First-principles data

## CaInBr3, (010) film, about 14 Å thick, with Li for the outermost In
LDA results
E$_{vac}$ − E$_{CBM}$: 3.13 eV

## Br$_4$Fr$_5$I(100) slab [Immm], 5.2 Å thick
r²SCAN results
E$_{vac}$ − E$_{CBM}$: 1.23 eV

## SSe$_3$SnZr [Pmn2$_1$], 2D sheet, layer number N = 1
r2SCAN+D3(BJ) results
remark: doubtful
E$_{vac}$ − E$_{CBM}$: 6.08 eV

## AgS$_4$SrTa(001) slab [P2$_1$/m], 7.7 Å thick
WC results
E$_{vac}$ − E$_{CBM}$: 3.51 eV